At the DFT (PBEsol) level, MgRhSi₂(010) surface [#63] (film 17.9 angstroms in thickness) shows an average DOS within approximately ±0.2 eV of the Fermi level of 0.247 states/eV per atom. At the SG4 level, RhNi4Al5 [P4/mmm] shows an average DOS within approximately ±0.2 eV of the Fermi level of 0.387 states/eV per atom. At the hybrid DFT (HSE06) level, Sc₃Rh₄Zn [#166] shows an average DOS within approximately ±0.2 eV of the Fermi level of 0.216 states/eV per atom. At the DFT (LDA) level, Ir₂Pt [#63] shows an average DOS within approximately ±0.2 eV of the Fermi level of 1.187 states/eV per atom.